DFT results

ZrNbAu2Ge4 [#99] by DFT-r2SCAN -> average interband ε₂ between 800 and 2500 nm 37
VFeNiPt [I-4m2] by DFT-r2SCAN -> average interband ε₂ between 800 and 2500 nm 39
ZrCo2GaAl4 [#139] by DFT-r2SCAN -> average interband ε₂ between 800 and 2500 nm 28
Mg2Rh5SiP2 [#127] by DFT-r2SCAN -> average interband ε₂ between 800 and 2500 nm 31
Sc2HfRh3 [#123] by DFT-r2SCAN -> average interband ε₂ between 800 and 2500 nm 23
Pd15CuZn4 [#123] by DFT-r2SCAN -> average interband ε₂ between 800 and 2500 nm 38
Y8C3O2 [#12] by DFT-r2SCAN -> average interband ε₂ between 800 and 2500 nm 12
BaZnGa2Si [#44] by DFT-r2SCAN -> average interband ε₂ between 800 and 2500 nm 25
NiAu3 [#123] by DFT-r2SCAN -> average interband ε₂ between 800 and 2500 nm 73
La6SiSb2S3 [#12] by r²SCAN+rVV10 -> average interband ε₂ between 800 and 2500 nm 4.7
Mg5RhPd6 [#71] by DFT-r2SCAN -> average interband ε₂ between 800 and 2500 nm 46
Ti2Ni2Rh [#127] by DFT-r2SCAN -> average interband ε₂ between 800 and 2500 nm 43